Computed values

According to r2SCAN meta-GGA, an extra Re atom in amorphous Ti37Al27C36 (relaxed from the largest voids, mean over sites) (remark: a learned potential made the glass) has a magnetic moment of Re at the saddle point of the lowest-barrier hop of 0.0 Bohr magnetons and a nearest-neighbor distance of Re at the saddle point of the lowest-barrier hop of 2.33 Å.